Computed values

When InB₄NAs₄ [#160] (-2.4% biaxial strain parallel to (10-10)) is calculated with PBE0, the atomic volume is 13.5 Å³/atom. When IrAgS₂ [#166] (in the NaIrS₂ lattice) is calculated with HSE, the average nearest-neighbor distance is 2.513 Å and the mean Ag-site bond distance (CN = 6) is 2.858 Å. When CuPdLaCa [#38] is calculated with WC, the electronic density of states near the Fermi level (within about 0.2 eV) is 0.712 states/eV per atom and the mean Fermi speed is 3.817 10⁵ m/s. We ran HLE16 on InGeO₃ [#162] and found that its average high-frequency dielectric constant is 3.465 and its orientationally averaged refractive index in the long-wavelength limit is 1.861. We ran PET-MAD-S 1.6 (machine-learned potential) on W₃Ge₄Si₂ [#21] and found that its shear modulus (VRH average) is 131.5 GPa, its Hill Young's modulus EH is 319.6 GPa, its Poisson's ratio (Voigt–Reuss–Hill average) is 0.215, its polycrystalline longitudinal sound velocity is 5.604 km/s, its transverse elastic wave velocity in the polycrystal is 3.375 km/s and its Debye temperature derived from elastic moduli is 457.2 K. When HfTaC₂ [#160] is calculated with SevenNet-0 (machine-learned potential), the lowest zone-center optical phonon frequency (negative if imaginary) is 105.5 cm^-1. We ran MACE-MPA-0+D3(BJ) (machine-learned potential) on SbSBr [#12] (under an applied pressure of 2 GPa) and found that its lowest zone-center optical phonon frequency (negative if imaginary) is 61.80 cm^-1. We ran DFT-LDA on BiAu₃Na₂KSb [#160] and found that its lowest zone-center optical phonon frequency (negative if imaginary) is 40.79 cm^-1. We ran DD-PBE0 on SnSi3Ge6 [Cm] (at 2 GPa) and found that its computed electronic band gap is 0.62 eV. We ran rVV10 on Mo₂SeTe₃ [#6] and found that its formation energy from the elements is -0.26 eV per atom. When HfAuSn [F-43m] is calculated with HSE, the atomic volume is 22.5 Å³/atom. When HfW2C2 [R-3m] is calculated with GGA-PBEsol (remark: without LO-TO splitting), the highest-frequency Γ mode without LO–TO splitting is 666 cm^-1. When NiPdZn5 [P4/mmm] is calculated with MACE-MPA-0 (machine-learned potential) (remark: doubtful: it relaxed to a cell whose proportions differ from the given one's by over 8%), the lowest zone-center optical phonon frequency (negative if imaginary) is 75.89 cm^-1. When Ta₃TiC₂P₂ [#156] is calculated with r²SCAN, the electronic density of states near the Fermi level (within about 0.2 eV) is 0.254 states/eV per atom. We ran GGA-PBEsol on In₃SbS₂ [#71] (under an applied pressure of 0.5 GPa) and found that its electronic density of states near the Fermi level (within about 0.2 eV) is 0.303 states/eV per atom. When α-O is calculated with HSE06+D3, the cell parameter a is 6.045 Å, the lattice constant b is 3.436 Å, the unit-cell edge length c is 4.319 Å, the density ρ is 1.409 g cm⁻³, the average nearest-neighbor distance is 1.209 Å and the lattice parameter β (conventional cell) is 122.8 deg. In experiments on O (C2/m), the density is 1538 kg/m³ (α). We ran HSE on ScAgSe₂ [#166] and found that its lowest zone-center optical phonon frequency (negative if imaginary) is 39.95 cm^-1. When Ga₂AgS₃I [#8] is calculated with r²SCAN, the conduction-band effective mass is 0.24 m_0. When Al₅PtRu₄ [#123] is calculated with PET-OMat-S (machine-learned potential), the atomic volume is 13.7 Å³/atom. We ran r²SCAN on NbTa [#11] and found that its resistivity ρ at 300 K is 22.9 μΩ·cm. Measurements on Nb0.5Ta0.5 (alloy, Im-3m) find a resistivity of 16.66 μΩ cm (300 K, drawn wire). When Mg3Sc4Ti [P4/mmm] is calculated with r²SCAN+rVV10+SOC, the atomic volume is 22.6 Å³/atom. We ran GGA-PBEsol on IrO₃ [#167] and found that its formation energy from the elements is -0.64 eV per atom. When Ga₃PtY₂ [#8] is calculated with DFT-LDA, the electronic density of states near the Fermi level (within about 0.2 eV) is 0.460 states/eV per atom. We ran optB88-vdW on GaNiMg [#107] and found that its electronic density of states near the Fermi level (within about 0.2 eV) is 0.368 states/eV per atom and its mean Fermi speed is 6.044 10⁵ m/s.